Calculated properties

the reaction SiH3CH3* → SiH2CH3* + H* on Si-terminated tetragonal MoSi2(112) precovered with 8.1 Cl per nm², 1.24 nm² cell by harmonic transition-state theory on optB88-vdW//rev-vdW-DF2 (remark: the same calculation in rev-vdW-DF2 missed its lab check on clean surfaces' barriers; the layer has a lower arrangement that the search missed; the surface itself rearranges; the layer rearranges into a higher form than its reference, and a lower one may exist; may include a further rebuilding of the surface) => log10 of the reaction probability per collision from the gas (300 °C, if the layer doesn't block it) -15.6
entrance-channel complex of the gas-phase Nb(CH3)3Cl2 + SiH3N(CH3)2 → Nb(N(CH3)2)(CH3)2Cl2 + SiH3CH3 exchange reaction, singlet by PBE0-D3(BJ)//ωB97X-D3(BJ) (remark: not checked against measurements) => enthalpy at 298 K relative to the separated reactants -6.0 kJ/mol
a-InGaZnO (In:Ga:Zn = 2:1:3), Ga atom (bonded to 5 O; 2.39 Å from the defect) at interstitial H (charge +1; as a hydroxyl; nearest metals Ga at 2.4 Å, In at 2.5 Å, Zn at 2.6 Å, Zn at 2.7 Å and In at 3.2 Å) by r2SCAN (remark: not checked against measurements; a learned potential made the glass; includes a lasting rearrangement of the glass; without the cell's charged background, about 0.2 eV higher per unit of positive charge; with the core hole its sign may differ) => initial-state Ga 1s binding-energy shift (relative to its element's mean in the defect-free film) 0.04 eV, initial-state Ga 1s binding-energy shift (relative to the same atom without the defect) 0.15 eV
bare Pt(111), ordered monolayer of the alcohol C4H10O (R-OH → RO* + ½ H2, R = butyl), 3.75 molecules per nm², 1 per cell by BEEF-vdW on rev-vdW-DF2 geometries (remark: this kind of calculation missed its lab check; such changes were mostly too negative) => change in work function on coating -0.83 eV
amorphous In-Ga oxide (In:Ga = 1:5), O atom (bonded to 3 Ga; 2.46 Å from the defect) at interstitial H (charge -1; as a hydroxyl; nearest metals Ga at 2.4 Å, Ga at 2.6 Å, Ga at 2.7 Å, Ga at 2.7 Å and Ga at 2.8 Å) by r2SCAN (remark: such values missed their lab check; a learned potential made the glass; metals trap two of the electrons, and in HSE06 such forms are almost never as stable as charge +1) => quadrupole coupling C_Q of ¹⁷O 4.94 MHz, field-gradient asymmetry η 0.54
scission of surface-bound COH into surface-bound OH and a carbon adatom on the Al termination of NiAl(100) by rev-vdW-DF2 (remark: this method missed its lab check; the saddle has no imaginary mode on a rigid slab) => activation barrier from the adsorbed reactant 0.32 eV
amorphous Ga-Zn-O with Ga:Zn = 2:1, Zn atom (neighbours O at 1.95, 1.99, 2.01 and 2.02 Å; nearest metal Zn at 2.94 Å; 2.43 Å from the defect) at interstitial H (charge +1; as a hydroxyl; nearest metals Ga at 2.4 Å, Zn at 2.4 Å, Ga at 2.6 Å, Ga at 3.1 Å and Ga at 3.3 Å) by LAK ΔSCF on r²SCAN geometries (remark: not checked against measurements; a learned potential made the glass; without the cell's charged background, about 0.2 eV higher per unit of positive charge) => core-level Zn 2p binding-energy shift (relative to its element's mean in the defect-free film) 0.84 eV
bare Ir(111), C atom (in C4H10AlO; bonded to H, O and 2 C) of the adsorbed product of the step AlMe2(OiPr) → AlMe(OiPr)* + Me*, coverage 0.98 per nm² by r²SCAN+rVV10 (remark: the product may have lower forms) => bond length C-H 1.11 Å, bond length C-O 1.44 Å, bond length C-C 1.51 Å, height above the adsorbate-free surface's top heavy atom 3.0 Å
wurtzite GaN (space group P63mc), In on Ga's site next to a vacancy of N, charge 0, spin 1/2, about Cs symmetry, nucleus: In with 3 N at 2.15 to 2.20 Å, part of the defect, 2.86 Å from the atom with the most spin by PBEsol on HSE06 geometries (remark: the isotropic part lacks core polarization) => isotropic ¹¹⁵In hyperfine coupling a 285 MHz, axial ¹¹⁵In hyperfine coupling b (A∥ = a + 2b) 33.9 MHz
amorphous In-Zn oxide (In:Zn = 5:1), 102 O atoms, defect-free, quenched sample 4 by HSE06 on r²SCAN geometries (remark: such values missed their lab check; a learned potential made the glass) => mean size of the quadrupole coupling C_Q of ¹⁷O (over all) 3.20 MHz, mean size of the quadrupole coupling C_Q of ¹⁷O (over the 26 bonded to 3 metals) 4.75 MHz, mean size of the quadrupole coupling C_Q of ¹⁷O (over the 74 bonded to 4 metals) 2.66 MHz
amorphous In-Zn oxide (In:Zn = 1:2), O atom (bonded to 2 In and 2 Zn at 1.98 to 2.22 Å) (the lower in coupling of 2 such), defect-free, quenched sample 7 by HSE06 on r²SCAN geometries (remark: such values missed their lab check; a learned potential made the glass) => quadrupole coupling C_Q of ¹⁷O 2.14 MHz
wz-GaN with a cation-site In concentration of 8.33%, (0001) film at -2% biaxial strain, one quasi-random Ga44In4N48 cell, lowest unconstrained path found for polarization reversal in 48 formula units by r²SCAN+rVV10 (remark: not checked against measurements) => switching barrier 129.8 meV per formula unit
Zn–O scission by HF2⁻(aq) in a cluster model of In, Ga, Zn or Sn oxide such as IGZO or ITO (Zn(OH)(H2O)2–OIn(OH)2(H2O)), 3 further explicit waters, etchant at 1 mol/L, a path on which the metal first binds the new group by LC-ωPBE-D3(BJ)/SMD//B3LYP-D4 (remark: this method missed its lab check; includes the metal's uptake of water; the metal may hold too few waters; forms with a further bridge, which can be much lower, were left out) => Gibbs energy of the first transition state relative to the separated reactants (Zn-F forms, 25 °C) 1.1 kJ/mol, Gibbs energy of the intermediate relative to the separated reactants (with the bond whole and a new group other than water on the metal, 25 °C) -30.1 kJ/mol, Gibbs energy of the second transition state relative to the separated reactants (Zn-O breaks, 25 °C) 1.8 kJ/mol, Gibbs energy of the product complex relative to the separated reactants (25 °C) -21.3 kJ/mol
bare bixbyite Y2O3(111), reacted SiMe3Cl (split into C3H9Si (on O and Y) and Cl (on Y)), coverage 0.52 per nm² by r²SCAN on r²SCAN+rVV10 geometries (remark: other products may be lower) => shift of the vacuum level by the adsorbate (relative to the adsorbate-free surface) -0.05 eV
Zn-alloyed CaTiO3 perovskite with 1 Zn on the Ca sublattice per 8 formula units, stress-free, space group Pm, pseudocubic axes a ≤ b ≤ c by r²SCAN+rVV10 (remark: not checked against measurements; the perovskite cell's tilts and polarity may come from its cation order; the cell is polar, so this may be a frozen ferroelectric's response; includes local shifts around the defects) => ionic polarization from formal charges 25.5 μC/cm²
amorphous In-Ga-Zn oxide (In:Ga:Zn = 1:3:2), Zn atom (neighbours O at 1.94, 1.95 and 2.05 Å; H at 1.76 Å; nearest metal Zn at 2.62 Å; 1.76 Å from the defect) at an O vacancy holding two H (charge +2; as one H on metal and a hydroxyl; the missing O was bonded to 1 Ga and 3 Zn; nearest metals Zn at 1.8 Å, Zn at 1.9 Å, Ga at 2.2 Å, Zn at 2.9 Å and Ga at 3.3 Å) by r2SCAN (remark: such values missed their lab check; a learned potential made the glass; the sign means little, as η is near 1) => quadrupole coupling C_Q of ⁶⁷Zn -16.7 MHz, field-gradient asymmetry η 0.90
stepped W(110) surface with a single Hf adatom at a close-packed step by r²SCAN+rVV10 (remark: the slab's magnetism may be an artefact) => distance to the nearest W atom (at the step's foot) 2.70 Å, Bader charge (at the step's foot) 0.96 e, magnitude of its Hirshfeld spin moment (at the step's foot) 0.01 μB
a free-standing (011) film of 12 cation layers cut from antipolar orthorhombic (Pbca) Hf0.5Zr0.5O2, indexed on a 10.0 × 5.2 × 5.1 Å cell, Hf and Zr in alternate planes, bare by r²SCAN+rVV10 (remark: not checked against measurements) => effective coordination number in cation layer 1 (counted from the face with the higher vacuum level) 4.7, effective coordination number in cation layer 2 (counted from the face with the higher vacuum level) 6.2, effective coordination number in cation layer 3 (counted from the face with the higher vacuum level) 6.8, effective coordination number in cation layer 4 (counted from the face with the higher vacuum level) 6.8, effective coordination number in cation layer 5 (counted from the face with the higher vacuum level) 6.8, effective coordination number in cation layer 6 (counted from the face with the higher vacuum level) 6.9
Q³ α-cristobalite SiO2(101) surface (4.9 SiOH nm⁻²), band of the antisymmetric C-H stretch of CH3 bonded to N (the higher in wavenumber of 2 such; 2 modes per cell) at the reacting site before the step O-Hf(C5H5)(NMe2)(OH)* + H2O → O-Hf(C5H5)(OH)2* + HNMe2 (earlier: HfCp(NMe2)3 binds at O-H and loses NMe2 as HNMe2, then H2O replaces the grafted group's NMe2 with OH, releasing HNMe2), 1.6 nm² cell by r²SCAN+rVV10 (remark: such values missed their lab check in r2SCAN+rVV10) => harmonic wavenumber of the band's lowest mode 3084 cm-1, harmonic wavenumber of the band's highest mode 3095 cm-1
amorphous In-Ga-Zn oxide (In:Ga:Zn = 3:1:1), H atom (neighbours In at 1.86 Å (which has 5 O), In at 1.93 Å (5 O); nearest O at 2.51 and 2.52 Å) at interstitial H (charge -1; as H on metal; nearest metals In at 1.9 Å, In at 1.9 Å, Ga at 3.2 Å, Ga at 3.3 Å and Ga at 3.3 Å) by r2SCAN (remark: such values missed their lab check, which had only other elements; a learned potential made the glass; usually not the lowest form at this charge) => quadrupole coupling C_Q of ²H 0.046 MHz, field-gradient asymmetry η 0.58
a-In2O3, one He atom, at one cell's lowest site, centred 2.16 Å from the nearest atom of the undisturbed glass, closest contact He to O 2.27 Å by PBE0-D3(BJ) on r²SCAN+rVV10 geometries (remark: not checked against measurements; a learned potential made the glass) => solution energy (from the free gas, negative if bound) 0.44 eV
Mg-W co-doped m-Hf0.5Zr0.5O2 (P21/c), 6.25 cat% Mg and 6.25 cat% W, stress-free, one quasi-random Hf14Zr14Mg2W2O64 cell by r²SCAN+rVV10 => mean Bader charge of Mg 1.77 e, mean Bader charge of Hf 2.72 e, mean Bader charge of Zr 2.68 e, mean Bader charge of W 3.14 e, mean Bader charge of O -1.33 e
silicon dangling bond back-bonded to three silicon atoms near the interface of HfSiO4 with Si(001), 0.6 Å into the Si from interface 1, the upper (001) face of Si against HfSiO4, total charge 0, reaction: Si• + H2S → Si-SH + H by RPBE (remark: one path at one site in one model; a route with other bond changes is lower; the released atom ends up bonded, not free; an end point may not be fully relaxed; more than one step, with one saddle converged; not checked against measurements) => reverse barrier 0.33 eV
extra nitrogen atom in an interstitial position near the (001) Si/SiO2 boundary (atomistic model 2), 1.3 Å into the Si from interface 1, bonded to 3 Si at charge +1, bonded to 3 Si at charge -1 by HSE06 (remark: one site in one model; the defect moves or rebonds away from this site) => net spin moment (charge state -1) 0.00 μB, length of the N atom's shortest bond, to Si (charge state -1) 1.681 Å, intrinsic atomic orbital (IAO) charge of the N atom (charge state -1) -1.11 e
AuAl2 (space group Fm-3m), Ar trapped at a vacancy of Au by RPBE on rescaled r²SCAN geometries (remark: not checked against measurements) => log10 of the vacancies per host atom needed to trap half of the Ar (100 °C) -27.9, log10 of the vacancies per host atom needed to trap half of the Ar (400 °C) -16.2, log10 of the vacancies per host atom needed to trap half of the Ar (800 °C) -10.5
diamond-cubic Ge, nearest-neighbor Sn_Ge–C_Ge pair, at the measured lattice, charge 0, C3v symmetry, local vibrational mode: the 2nd highest of 2 by PBEsol => harmonic wavenumber (64-site cell, one k-point) 482 cm-1
Ba-Mo co-doped m-HfO2 (P21/c), 3.12 cat% Ba and 3.12 cat% Mo, stress-free, one quasi-random Hf30BaMoO64 cell by LDA (remark: not checked against measurements) => energy relative to the polar Pca21 phase -37.6 meV per formula unit
a shorted capacitor of polar (Pca21) Hf0.5Zr0.5O2 (001) between Mo(110) electrodes, 8 cation planes thick, ordered alloy, bcc Mo strained to fit the film, abrupt single-domain model, polarization counted from cubic fluorite by PBEsol with a finer k-mesh on r²SCAN+rVV10 geometries (remark: the same calculation in r2SCAN+rVV10 missed its lab check; includes any change in the interface's bonding) => change in the electron barrier on polarization switching (pointing away from the electrode minus toward it) 0.07 eV
amorphous Ru30Si45N25, melt-quenched by PBEsol (remark: a learned potential made the glass) => shortest distance from N to the nearest N 2.41 Å, shortest distance from N to the nearest Ru 1.92 Å, shortest distance from N to the nearest Si 1.67 Å, shortest distance from Ru to the nearest Ru 2.43 Å, shortest distance from Ru to the nearest Si 2.20 Å, shortest distance from Si to the nearest Si 2.36 Å
baddeleyite-type HfO2, nearest-neighbor Li_i–Y_Hf pair, charge -1, spin 1/2, about C1 symmetry, nucleus: Li with 5 O at 1.84 to 2.12 Å and 2 Hf at 2.44 to 2.59 Å, part of the defect, 2.44 Å from the atom with the most spin by HSE06 (remark: this charge is never the stable one) => principal ⁷Li hyperfine value (smallest in size) -0.76 MHz, principal ⁷Li hyperfine value (middle in size) -1.11 MHz, principal ⁷Li hyperfine value (largest in size) 1.18 MHz
silicon vacancy close to the Si(001)/HfO2 interface, 1.6 Å into the Si from interface 2, the lower (001) face of Si against HfO2, at a site bonded to 4 Si by r2SCAN (remark: one site in one model; one charge is only metastable; a nearby site is lower; a lower state of another sort isn't counted; the defect moves or rebonds away from this site; includes a wider rearrangement of the stack; not converged with the cell's size; the same calculation in HSE06 missed its lab check) => transition level above valence band of Si (+1/0) 0.98 eV
3C-SiC, Li_Si defect, charge -1, 2 unpaired electrons by r2SCAN (remark: rough, as its electronic state depends on the k-points) => on-site force constant of Li (softest direction) 4.4 eV/Å², on-site force constant of Li (intermediate direction) 4.8 eV/Å², on-site force constant of Li (stiffest direction) 7.5 eV/Å²